{"formula": "Ca₃V₂O₈", "sg": "C2/m", "case": "substitutional Nb on the vanadium site (Nb_V), 1 in 8", "xc": "HSE06", "a [angstrom]": 10.09, "b-axis lattice constant [angstrom]": 5.563, "lattice parameter c [angstrom]": 6.746, "average distance from the dopant site to its 4 nearest neighbors [angstrom]": 1.834, "change in average atomic volume [%]": 1.716}
{"formula": "Pb₇SSe₄Te₂", "sg": "C2/m", "xc": "r2SCAN", "a [angstrom]": 7.655, "b-axis lattice constant [angstrom]": 4.420, "lattice parameter c [angstrom]": 25.36}